formula  symmetry  case  theory  theoretical Eg^dir [eV]
K2Li2HfSe4  C2/m  -  MGGAC  1.717
Cl  Pbca  at 2 GPa  optB86b-vdW  2.179
MgCd4Zn3Te8  P3m1  -  CAM-B3LYP  4.093
La2GeCl2  R-3m  -  B3PW91  1.411